1. MoMnIr₂ (P4/mmm), neutral oxygen interstitial defect, 32-atom cell, chemical potentials of the pure elements: DFT (PBEsol) formation energy E_f -0.16 eV
2. Y₃NiZn₂Al₃ (P6̄2m), neutral yttrium monovacancy, 27-atom cell, chemical potentials of the pure elements: BEEF-vdW (remark: doubtful: it includes the strain energy of another functional's geometry) formation energy E_f 3.11 eV
3. Y₃PS₂ (P3̄m1), neutral native phosphorus interstitial, 24-atom cell, chemical potentials of the pure elements: DFT (r2SCAN) formation energy E_f 2.49 eV
4. ScCu₂O₄ (I4₁/a), neutral scandium monovacancy, 28-atom cell, chemical potentials of the pure elements: MACE-MPA-0 (machine-learned potential) formation energy E_f 10.37 eV
5. CdBiSb (P1), neutral bismuth-on-cadmium antisite defect (site 2 of 2), 36-atom cell, chemical potentials of the pure elements: PET-OMat-S (machine-learned potential) (remark: doubtful: it relaxed to a cell whose proportions differ from the given one's by over 8%) formation energy E_f 0.34 eV
6. SrAu₄Sn (F4̄3m), neutral tin-on-gold antisite defect, 24-atom cell, chemical potentials of the pure elements: MACE-MPA-0 (machine-learned potential) formation energy E_f 0.28 eV
7. LaRuIn (P31m), neutral In-on-Ru antisite (next to 6 In and 3 La), 27-atom cell, from the pure elements: hybrid DFT (HSE06) (remark: doubtful: it includes the strain energy of another functional's geometry) formation energy E_f -0.35 eV
8. La₂Au₄InGa₃ (P4̄m2), neutral native lanthanum interstitial, 30-atom cell, chemical potentials of the pure elements: PET-MAD-S 1.6 (machine-learned potential) formation energy E_f 2.57 eV
9. Zr₅Ti₃N₈ (P2/m), neutral zirconium-on-titanium antisite defect (site 2 of 3), 32-atom cell, chemical potentials of the pure elements: DFT-LDA (remark: doubtful: it includes the strain energy of another functional's geometry) formation energy E_f -0.40 eV
10. Hf₃Zr₃TiN₈ (R3̄m), neutral nitrogen monovacancy (6-fold site), 60-atom cell, chemical potentials of the pure elements: DFT (PBEsol) (remark: doubtful) formation energy E_f 4.10 eV
11. Cu₆Zn₆In (C2/m), neutral indium-on-copper antisite defect (site 2 of 2), 26-atom cell, chemical potentials of the pure elements: DFT (PBEsol) (remark: doubtful) formation energy E_f 1.32 eV
12. Ga5AlAs3Sb3 (Cm), neutral Ga vacancy (site 4 of 5), 36-atom cell, from the pure elements: DFT (PBEsol) formation energy E_f 2.60 eV
13. Ca₄SnP (P4/mmm), neutral calcium-on-tin antisite defect, 24-atom cell, chemical potentials of the pure elements: DFT (PBEsol) formation energy E_f 5.13 eV
14. B₄PAs₂Sb (Pmm2), neutral arsenic-on-antimony antisite defect, 32-atom cell, chemical potentials of the pure elements: vdW-DF-cx (remark: doubtful: it includes the strain energy of another functional's geometry) formation energy E_f -1.13 eV
15. Mg₂Pt₆B (Fm3̄m), neutral magnesium-on-platinum antisite defect, 36-atom cell, chemical potentials of the pure elements: r2SCAN+D3(BJ)-ATM formation energy E_f -0.93 eV
16. PdNi₂Se₂ (C2/m), neutral nickel monovacancy, 40-atom cell, chemical potentials of the pure elements: PET-OMat-S (machine-learned potential) formation energy E_f 0.49 eV